compound; space group; system; method; result
monoclinic barium magnesium disilicate; -; (010)-oriented surface, terminated by 2 Ba, with 2 O beneath; r²SCAN; "filled surface states above valence top 0.20 eV; tensile surface stress averaged over directions 0.0 N/m"
Ge3F8; No. 14; (010)-oriented surface, terminated by 2 F, with GeF beneath; r²SCAN+rVV10; "filled surface states above valence top 0.24 eV; tensile surface stress averaged over directions -0.4 N/m"
InTa3O9; No. 11; (001)-oriented surface, terminated by 2 O, with In beneath; r²SCAN; "filled surface states above valence top 0.23 eV; tensile surface stress averaged over directions -2.1 N/m"
Ba2HfO4; I4/mmm; (100) surface, ending in Ba2HfO4 over Ba2HfO4; r²SCAN; "filled surface states above valence top 0.35 eV; empty surface states below conduction bottom 0.35 eV; tensile surface stress averaged over directions 1.5 N/m"
Ba3OS2; No. 164; (10-12)-oriented surface, Ba-terminated, with S beneath; r²SCAN+rVV10; "filled surface states above valence top 0.21 eV; tensile surface stress averaged over directions 0.8 N/m"
molybdenum trifluoride (MoF3); No. 167; (0001)-oriented surface, terminated by half a plane of Mo, with 3 F beneath; r²SCAN+U; "filled surface states above valence top 0.53 eV; empty surface states below conduction bottom 1.67 eV; tensile surface stress averaged over directions -0.3 N/m"
glaserite-type K3YV2O8; -; (01-12)-oriented surface, O-terminated, with KO beneath; r²SCAN; "filled surface states above valence top 0.45 eV; tensile surface stress averaged over directions 0.4 N/m"
K2SrNb6Cl18; R-3; (0001) surface, ending in half a plane of Sr over KCl3; r²SCAN; "filled surface states above valence top 0.16 eV; tensile surface stress averaged over directions -0.4 N/m"
α-MgH2; P42/mnm; (110) surface, ending in H over Mg2H2; r²SCAN; "filled surface states above valence top 0.62 eV; tensile surface stress averaged over directions 0.5 N/m"
RbLi6(BO3)2F; Pnma; (031) surface, ending in 0.5 F (out of Li2B2O2F) over half a plane of Rb, 0.5 Li (out of 2 Li), 1.5 Li (out of 2 Li), half a plane of Rb, O, LiO, O, Li2B2O2F0.5 (out of Li2B2O2F) and LiO; r²SCAN; "filled surface states above valence top 0.74 eV; empty surface states below conduction bottom 0.85 eV; tensile surface stress averaged over directions 0.0 N/m"
SrGa4O7; No. 15; (31-1)-oriented surface, O-terminated, with GaO beneath; r²SCAN; "filled surface states above valence top 0.74 eV; empty surface states below conduction bottom 0.13 eV; tensile surface stress averaged over directions 0.0 N/m"
calcium pentafluoroaluminate (CaAlF5); No. 14; (001)-oriented surface, F-terminated, with F and Al beneath; r²SCAN; "filled surface states above valence top 0.23 eV; empty surface states below conduction bottom 0.31 eV; tensile surface stress averaged over directions 0.7 N/m"
alpha-zinc sulphate; -; (011)-oriented surface, terminated by half a plane of ZnO2, with O beneath; r²SCAN; "filled surface states above valence top 0.34 eV; tensile surface stress averaged over directions -0.4 N/m"
ordered Sr0.5Ca0.5O2; No. 5; (10-1)-oriented surface, terminated by 2 O, with SrCa beneath; r²SCAN; "filled surface states above valence top 0.10 eV; tensile surface stress averaged over directions 1.4 N/m"
Ba3V4O13; No. 15; (20-1)-oriented surface, O-terminated, with O and VO3 beneath; r²SCAN; "filled surface states above valence top 0.41 eV; tensile surface stress averaged over directions 0.8 N/m"
metavariscite AlPO4·2H2O; -; (001)-oriented surface, terminated by half a plane of H, with O beneath; r²SCAN; "filled surface states above valence top 0.58 eV; tensile surface stress averaged over directions 1.1 N/m"
CdZr4(PO4)6; R-3; (10-11) surface, ending in O over O, P, O, O and Zr; r²SCAN; "filled surface states above valence top 1.37 eV; tensile surface stress averaged over directions 0.7 N/m"
Sr2BN2I; No. 11; (001)-oriented surface, N-terminated, with B beneath; r²SCAN; "filled surface states above valence top 0.21 eV; tensile surface stress averaged over directions -0.3 N/m"
MoTe2O7; P21/c; (011) surface, ending in half a plane of O over Te; r²SCAN; "filled surface states above valence top 0.41 eV; tensile surface stress averaged over directions 0.3 N/m"
lanthanum yttrium sulfide (LaYS3); No. 11; (100)-oriented surface, S-terminated, with Y (out of YS), S (out of YS) and LaS beneath; r²SCAN; "filled surface states above valence top 0.40 eV; tensile surface stress averaged over directions 0.3 N/m"
nickel gallate (NiGa2O4); No. 91; (100)-oriented surface, terminated by half a plane of O, with half a plane of Ga2O2 and NiGa3O4 beneath; r²SCAN+U; "filled surface states above valence top 0.23 eV; tensile surface stress averaged over directions -0.5 N/m"
tarapacaite (potassium chromate(VI)); -; (010)-oriented surface, O-terminated, with K2CrO2 beneath; r²SCAN; "filled surface states above valence top 0.26 eV; tensile surface stress averaged over directions 0.0 N/m"
BaGe2S5; No. 227; (100)-oriented surface, S-terminated, with 2 S (out of Ge2S2), half a plane of Ba, 2 Ge (out of Ge2S2) and 4 S beneath; r²SCAN+rVV10; "filled surface states above valence top 0.95 eV; tensile surface stress averaged over directions 0.3 N/m"
calcium nitride bromide (Ca2NBr); No. 166; (10-14)-oriented surface, Ca-terminated, with NBr beneath; r²SCAN; "filled surface states above valence top 0.14 eV; tensile surface stress averaged over directions 1.2 N/m"